Calculated properties

a-HfO2 (6.7 OH/nm²) with 5.0 HCl/nm² adsorbed, lateral cell area of 1.20 nm² by r²SCAN+rVV10 (remark: a rebuilt layer, which a real surface needn't reach; one patch of a glass that a learned potential made) → mean atoms-in-molecules (AIM) charge by Bader partitioning for added H with O coordination number 1 0.62 e, mean H-O bond distance for added H coordinated to 1 O 0.982 angstrom
O⁻ formation from gaseous RuO2(OH)2 by electron-induced ion-pair dissociation, leaving RuO(OH)2⁺ by PBE0-D3(BJ)//ωB97X-D3(BJ) (remark: not checked against measurements) → Eth (thermochemical, 0 K) 11.82 eV